First-principles data

Formula  Symmetry  Case  Functional  Mean linear thermal expansion from 300 K to 1200 K in dynamics under a universal potential [10⁻⁶/K]
CuGe64  No. 166  temperature: 1200  PET-MAD, by classical dynamics  8.0
Y3BiTe2  No. 71  temperature: 1200  PET-MAD, by classical dynamics  15.5
dinickel silicide (Ni2Si)  No. 62  temperature: 1200  PET-MAD, by classical dynamics  16.7
ZnRuO4  No. 13  temperature: 1200  PET-OMat, by classical dynamics  19.0
inverse perovskite Sc3InN  -  temperature: 1200  PET-MAD, by classical dynamics  14.1
Sc6Pt5Ag  No. 71  temperature: 1200  PET-MAD, by classical dynamics  15.4
BaY15Pt16P16  No. 42  temperature: 1200  PET-MAD, by classical dynamics  11.9
SrGa4  I4/mmm  temperature: 1200  PET-MAD, by classical dynamics  25.4